Calculated properties

HfSn₂S₅Se [P3m1], neutral S_Se, supercell size: 36 atoms, reference: pure elements
functional: optB88-vdW
remark: doubtful: it includes the strain energy of another functional's geometry
defect formation energy: -0.44 eV